Computed values

r2SCAN run on polar orthorhombic hafnia (Pca2₁, #29), pair made of a H interstitial and a H interstitial (Hᵢ–Hᵢ), charge 0, C1 symmetry finished: H–H bond length at the defect = 0.743 angstrom, net integrated spin magnetization = 0 μ_B
rev-vdW-DF2//r2SCAN+rVV10 run on ScF3(100) at its fivefold site, reaction Sc* + 3 F* + 2 Sn(acac)2(g) → Sc vacancy + ScF(acac)2(g) + 2 SnF(acac)(g) at a top Sc atom (originally bonded to 5 F), 1.62 nm² cell (remark: r2SCAN+rVV10 missed its lab check on which materials etch; the vacancy's form may be peculiar to r2SCAN+rVV10) finished: overall reaction energy per removed atom = 3.53 eV
rev-vdW-DF2 run on the reaction AlBrI* → AlI* + Br* on Al/Sc-terminated Al3Sc(111) (remark: this method missed its lab check) finished: forward activation barrier from the adsorbed reactant = 0.16 eV
HSE06 on r2SCAN geometries run on InGaZnO₄ in the amorphous state, O atom (bonded to 2 In and 2 Zn; 3.55 Å from the defect) at an O vacancy holding two H (charge +2; as one H on metal and a hydroxyl; the missing O was bonded to 3 In and 1 Zn; nearest metals In at 2.0 Å, In at 2.3 Å, In at 2.4 Å, Zn at 2.4 Å and Zn at 3.0 Å) (remark: such values missed their lab check; a learned potential made the glass) finished: ¹⁷O NMR quadrupolar coupling parameter C_Q = 1.58 MHz
PBE0-D3(BJ)//ωB97X-D3(BJ) run on gaseous WCpH2, name: (cyclopentadienyl)dihydridotungsten (remark: a ground state's spin is unsure) finished: doublet-state electronic energy with respect to the quartet state = 0.06 eV
r2SCAN ΔSCF on r2SCAN+rVV10 geometries run on α-cristobalite SiO₂(101) surface with 4.9 single silanol groups per nm², surface O atom (bonded to Si, and to Nb of the adsorbate; 0.1 Å below the adsorbate-free surface's top heavy atom) beside reacted Nb(NtBu)(NEt2)3 (turned into C16H41N4Nb (with H2 from the slab, on O)), coverage 0.61 per nm² (remark: its lab check passed, but had no case like this; other products may be lower) finished: O 1s BE (vs. E_vac of the adsorbate-free surface, one-point calibration to experiment) = 536.43 eV, EB(O 1s) − EB(substrate O 1s) = -1.54 eV, O 1s BE shift from the substrate line (initial-state part only) = -0.52 eV, final-state contribution to the O 1s core-level shift relative to the substrate peak = -1.02 eV
dielectric-dependent range-separated hybrid r2SCAN run on substitutional CH at the Te site in a freestanding GaTe monolayer (remark: such values missed their lab check) finished: (0/-) charge transition level above the VBM = 0.85 eV, (0/-) charge transition level below the CBM = 1.99 eV, ε(0/-1) − E_vac = -5.24 eV
r2SCAN+rVV10 run on polar orthorhombic (Pca21) Hf₀.₅Zr₀.₅O₂ with Y on 6.25% of the cation sites and compensating vacancies on 1.56% of the O sites, (111) film at -2% biaxial strain, one quasi-random Hf15Zr15Y2O63 cell, uniform polarization reversal with the polar and spacer layers swapping roles finished: V/N_cation at the transition state = 33.34 Å^3, calculated band-gap energy (at the transition state) = 4.06 eV
CCSD(T)//ωB97X-D3(BJ) run on ion-pair dissociation of gaseous Mg(NH₂) into Mg⁺ and NH₂⁻ by electron impact (remark: not checked against measurements) finished: thermochemical threshold Eth(0 K) = 8.83 eV
scalar-relativistic r2SCAN run on Na + Hg system (two neutral atoms in free space), lowest electronic state found, relative to the separate atoms (remark: not checked against measurements) finished: interaction energy at a separation of 0.6 Å = 744.4 eV, interaction energy at a separation of 0.7 Å = 440.1 eV, interaction energy at a separation of 0.8 Å = 272.8 eV, interaction energy at a separation of 0.9 Å = 174.8 eV, interaction energy at a separation of 1 Å = 114.3 eV, interaction energy at a separation of 1.1 Å = 75.43 eV
PBEsol + dilute-defect thermodynamics with r2SCAN vibrations run on palladium monosilicide (Pnma, #62), Si_Pd–Pd_i complex, lowest such form found (remark: not checked against measurements) finished: log10 of the equilibrium defect concentration per lattice site at 400 °C in the stoichiometric crystal = -17.1, base-10 logarithm of the equilibrium number of defects per lattice site at 400 °C in off-stoichiometric material with 0.2 at.% excess palladium = -21.5, base-10 logarithm of the equilibrium number of defects per lattice site at 400 °C in off-stoichiometric material with 0.2 at.% excess silicon = -13.0
r2SCAN+rVV10 run on free-standing ZrO₂ slab (parent phase: tetragonal P42/nmc, orientation: (100), cation layers: 8), indexed on a 3.6 × 3.6 × 5.2 Å cell, at -1.5% biaxial strain, bare (remark: not checked against measurements) finished: normal stress along the film's 5.13 Å in-plane cell edge for bulk material under identical strain (compression negative) = -5.39 GPa, in-plane stress perpendicular to the 5.13 Å cell edge in the bulk crystal at the same strain (tensile positive) = -4.33 GPa, σ12 magnitude for bulk material strained to match the film (axis 1 along the 5.13 Å cell edge, axis 2 in-plane) = 0.04 GPa
RPBE//r2SCAN+rVV10 run on bare Co(0001), reaction CoCp2 → C10H9Co* + H* (by C-H scission; CoCp2 = bis(cyclopentadienyl)cobalt), 0.84 nm² cell (remark: r2SCAN+rVV10 missed its lab check on barriers; crowded by its periodic images; the adsorbed molecule has a nearly broken bond) finished: transition-state energy relative to the adsorbed state = -0.56 eV
r2SCAN run on non-crystalline In–Ga–Zn oxide with [In]:[Ga]:[Zn] = 1:1:2, O atom (bonded to 1 In, 1 Ga and 1 Zn; 3.88 Å from the defect) at interstitial H (charge -1; as H on metal; nearest metals Zn at 1.7 Å, In at 1.9 Å, Zn at 3.2 Å, Ga at 3.3 Å and Ga at 3.3 Å) (remark: such values missed their lab check; a learned potential made the glass; usually not the lowest form at this charge) finished: ¹⁷O NMR quadrupolar coupling parameter C_Q = 5.40 MHz, electric-field-gradient (EFG) asymmetry η = 0.34
HSE06 run on β-silicon nitride, Pd at the Si position (Pd_{Si}), in its lowest form at each charge (remark: not checked against measurements) finished: V_rel (q = -2, EF = VBM) = 13.6 Å^3, relaxation volume ΔV_rel of the -2 charge state, Fermi energy at the conduction band edge = 9.1 Å^3
harmonic transition-state theory on rev-vdW-DF2 run on dissociation of adsorbed C2 into 2 C adatoms on Al/Co-terminated CoAl(110) (remark: this method missed its lab check on barriers; the program warned about an electronic state; the saddle has no imaginary mode on a rigid slab; the surface itself rearranges) finished: log₁₀ of the forward rate constant kf (s⁻¹) at 200 °C = 0.6, log₁₀ of the forward rate constant kf (s⁻¹) at 300 °C = 2.8, log₁₀ of the forward rate constant kf (s⁻¹) at 400 °C = 4.3
PBEsol + Boltzmann transport with a constant mean free path run on NaLi₅Sn₄ (R3m, #160), r2SCAN structure (remark: not checked against measurements) finished: three-axis-averaged transverse orbital Δρ/ρ(0) at Bℓ = 100 T nm (ℓ the mean free path) = 2.6 %, three-axis-averaged transverse orbital Δρ/ρ(0) at Bℓ = 1000 T nm (ℓ the mean free path) = 59 %, orbital LMR at B × MFP = 100 T nm (mean of three axes) = 1.4 %, orbital LMR at B × MFP = 1000 T nm (mean of three axes) = 23 %
CCSD(T)//ωB97X-D3(BJ) run on gaseous TeH(OEt), name: ethoxohydridotellurium (remark: not checked against measurements) finished: vertical ionization energy = 8.54 eV, adiabatic ionization potential = 8.24 eV, AEA = 0.69 eV, vertical photodetachment energy of the anion = 1.55 eV
RPBE ΔSCF on r2SCAN+rVV10 geometries run on bare, unpassivated (100) TiN, C atom (bonded to 3 F and C; one of 2 alike) of intact adsorbed hexafluoroacetylacetone (enol), coverage 0.86 per nm² (remark: not checked against measurements; at best metastable, as a reacted form is lower) finished: core-level C 1s binding-energy shift (relative to C bonded to 3 F and C in gaseous Hhfac, 1.34, 1.34, 1.34 and 1.52 Å from its heavy neighbours, after adding the adsorbate-free surface's work function) = -4.22 eV
r2SCAN run on bixbyite yttria, Ti interstitial (Tiᵢ) (remark: this charge state isn't settled; may be far off, from a poor partition) finished: Bader charge of the Ti atom in charge state -1 = 1.11 e, Bader charge of the Ti atom in charge state -2 = 1.10 e, Bader charge of the Ti atom in charge state -3 = 1.12 e
r2SCAN+rVV10 run on H-terminated Si(110) (apart from the reaction site), band of the Si-H stretch of SiH bonded to Ge and two Si (one mode per cell) at the reacting site after the step SiH4(g) → SiH3* + H* (at two bonded surface atoms (bare Ge and bare Ge)), 1.3 nm² cell (remark: the product may have lower forms) finished: ω_harm = 2149 cm^-1, anharmonic wavenumber estimated from a Morse potential = 2069 cm^-1, harmonic wavenumber after deuteration (H → D) = 1545 cm^-1
ωB97M-V//ωB97X-D3(BJ) run on the gas-phase dissociation HfCl3I⁻ → HfCl3 + I⁻ (remark: not checked against measurements) finished: dissociation energy at 0 K = 2.01 eV
optB88-vdW//rev-vdW-DF2 run on reaction Ir(EtCp)(chd)* → Ir(cyclo[CH2CHCHCHCHCH])(EtCp)* + H* on Ir(111) precovered with 7.4 O per nm², 1.61 nm² cell, chd: 1,3-cyclohexadiene (remark: the same calculation in rev-vdW-DF2 missed its lab check on clean surfaces' barriers; includes a transfer of charge that depends on the cell, and is probably overstated; an adsorbed state may be short-lived) finished: forward activation barrier from the adsorbed reactant = 0.58 eV
transition-state theory on HSE06-D3(BJ)//r2SCAN+rVV10 run on OH-covered wurtzite CoO(0001) (5.7 bridging OH/nm²) as a model for the native oxide on Co, reaction O-H* + HfCl4 → O-HfCl3* + HCl at a full inhibitor layer of butanethiol (bound by BuSH + OH* → C4H9S* + H2O; 5.7 per nm²), less one molecule per cell,, 1.40 nm² cell, gas at 10 Pa (remark: not checked against measurements; from a constrained structure, not a true saddle; the top may be a constrained point on the way into the layer; with estimated vibrations) finished: log10 of the net turnover frequency in s⁻¹ at 150 °C, neglecting competing reactions = -3.2, log10 of the net turnover frequency in s⁻¹ at 250 °C, neglecting competing reactions = -2.5, log10 of the net turnover frequency in s⁻¹ at 350 °C, neglecting competing reactions = -2.1